crystal	symmetry	theory	remark	effective mass of electrons [m_e]
cubic SrPbNiWO6	F-43m	PBEsol	doubtful	0.67